Crystal  Space group  Theory  Permittivity at 633 nm (ε1)  Permittivity at 633 nm (ε2)
orthorhombic Sb₂Sc  #62  DFT (r2SCAN)  10  26